[DFT-PBEsol] theta-TaN in P-6m2, at 3 GPa: (V − V_0)/V_0 = -0.808 %
[PBE+D3(BJ)] Hf3NbS8 in P2/m, uniaxial [010] strain of -1.5%: V/N = 20.4 Å3/atom
[DFT-PBEsol] NiCu in Cmmm: average electron speed at the Fermi level = 3.339 10⁵ m/s
[DFT-PBEsol] ordered In0.25Ga0.75P in R3m, +0.8% (11-20) biaxial strain: calculated smallest valence-to-conduction band gap at the same k-point = 0.900 eV
[PET-OMAD-S (machine-learned potential)] InAl2AsBi2 in Cm: bulk modulus B_0 = 45 GPa
[DFT-r2SCAN] SrCaAsCl in Pmmm (remark: without LO-TO splitting): maximum zone-center phonon frequency (no LO-TO splitting) = 234 cm^-1
[DFT (LDA)] GeBi2STe3, sheet, +4.5% uniaxial strain in its plane, at right angles to a shortest lattice vector, other dimensions held: ΔE vs. the undeformed cell = 10.50 meV atom⁻¹, uniaxial stress as force per unit width (positive for tension) = 3.627 N/m
[DFT-PBEsol] niobium phosphide in P-6m2, +1.5% (0001) biaxial strain: average DOS within approximately ±0.2 eV of the Fermi level = 0.295 states/eV per atom, average electron speed at the Fermi level = 3.224 10⁵ m/s, ΔE vs. the undeformed cell = 6.065 meV atom⁻¹, mean in-plane stress σ_∥ (positive = tensile) = 4.033 GPa
[MACE-MPA-0 (machine-learned potential)] AlBN2 in P3m1, under an applied pressure of 4 GPa: V/N = 8.1 Å3/atom
[DFT-PBEsol] Mn2CoNi in Pmmm, -1% (001) biaxial strain: unit-cell parameter a = 2.433 Å, length of lattice vector b = 3.488 Å, unit-cell parameter c = 4.944 Å, ρ = 9.005 g/cc, mean nearest-neighbour distance = 2.433 Å, smallest first-neighbour distance of manganese = 2.433 Å
[DFT-PBEsol] VFeN2 in P-4m2, -3% [100] uniaxial strain, lateral dimensions fixed: magnetization M = 0.11 μB/atom
[DFT-PBEsol] VNb2CN2 in P-6m2 (remark: doubtful): Drude plasma frequency for light polarized along c = 1.712 eV
[DFT-PBE] Al3PNSb in Imm2: V/N = 19.0 Å3/atom
[AM05] Sr2HfSnO6 in C2/m, +1% biaxial strain in the (001) plane: calculated band gap E_g = 3.98 eV
[DFT-r2SCAN] MnFePt6 in P4/mmm, uniaxial [110] strain of +0.5%: average DOS within approximately ±0.2 eV of the Fermi level = 0.635 states/eV per atom, spin polarization around the Fermi energy = 6.51 %, largest single-site spin moment (m_max) = 4.088 Bohr magnetons, ΔE vs. the undeformed cell = 0.300 meV atom⁻¹, applied uniaxial stress (σ > 0 for tension) = 1.303 GPa
[GLLB-SC] In2Te5 in I4/m (remark: doubtful: the k-points may have missed a band edge, or a crossing of bands): calculated band gap E_g = 1.40 eV